Calculated properties

According to HSE06//r²SCAN+rVV10, the removal of one surface atom as SiH(g) on 4H-SiC(000-1), with one H on each top C atom, after adsorbing 2.0 H per nm² (0.98 nm² cell) (remark: not checked against measurements; a rebuilt layer, which a real surface needn't reach; an upper bound; on the hexagonally stacked one of this polytype's two terraces) has a ΔE_rem (minimum over sites found, any ligands supplied by the surface) of 9.20 eV. At the rev-vdW-DF2//r²SCAN+rVV10 level, the removal of one surface atom as ZrBr4(g) on initially bare monoclinic ZrO2(-111), after replacing 6.8 O per nm² by 2 Br each (1.33 nm² cell) (remark: not checked against measurements; a rebuilt layer, which a real surface needn't reach; an upper bound) shows a ΔE_rem (minimum over sites found, any ligands supplied by the surface) of 0.49 eV. According to rev-vdW-DF2//r²SCAN+rVV10, the removal of one surface atom as GeBr(g) on Ge(111) with one H on every top Ge atom after H→Br exchange of 0.8 per nm² (1.25 nm² cell) (remark: not checked against measurements; an upper bound) has a ΔE_rem (minimum over sites found, any ligands supplied by the surface) of 4.17 eV. According to RPBE//r²SCAN+rVV10, the removal of one surface atom as AsO(g) on GaAs (110) surface, bare before adsorption, with 13.3 × 10¹⁴ O atoms/cm² adsorbed (1.35 nm² cell) (remark: not checked against measurements; a rebuilt layer, which a real surface needn't reach; an upper bound) has a ΔE_rem (minimum over sites found, any ligands supplied by the surface) of 3.37 eV.